Q: What does LDA give for barium aluminum tantalate in No. 225?
A: The volume is 12.2 Å³/atom.

Task: estimate the HSE06 result for Ca3PbS4 in P4/mmm.
Answer: calculated band gap 1.75 eV